We ran r2SCAN+U on Mg12Cd2Zn4Ni3O21 [Cm] and found that its ρ_calc is 5.25 g/cm^3 and its energy relative to competing phases is 55 meV atom⁻¹.

When WMn5Al2 [P4/mmm] is calculated with DFT-r2SCAN, the total magnetic moment per atom is 0.00 Bohr magnetons per atom.

We ran r2SCAN+U+rVV10 on Cr3Si4O12 [P1] and found that its E_f is -2.72 eV atom⁻¹.

When ScGaHfO5 [Cmc21] is calculated with DFT-r2SCAN, the E_f is -3.21 eV atom⁻¹.

When Hf2Se5 [R-3m] is calculated with r2SCAN+rVV10, the total magnetic moment per atom is 0.00 Bohr magnetons per atom.

When MnZrSe3 [R-3] is calculated with r2SCAN+rVV10, the volume per atom is 23.4 Å^3/atom.

We ran DFT-r2SCAN on Sc2S3(012) [Fddd] and found that its surface energy is 0.68 J m-2.

When the (110) surface of MnPdGa4 [I4/mmm] is calculated with DFT-r2SCAN, the surface energy is 0.94 J m-2.